When Zr₄GaAl (space group #124) is calculated with r²SCAN, the absorption cross section per unit volume of a small sphere in water from 400 to 700 nm is 18 μm²/μm³ and the absorption cross section per unit volume of a small sphere in water from 700 to 1350 nm is 6.8 μm²/μm³.